DFT results

We ran PET-OMat-S (machine-learned potential) on a neutral Si vacancy (V$_{\mathrm{Si}}$) (next to 5 Si, 2 Ta and 3 W) in WTaSi$_{4}$ [C2/m, monoclinic] (vs. pure elements, 36 atoms/cell) and found that its E$_{f}$ is 2.50 eV.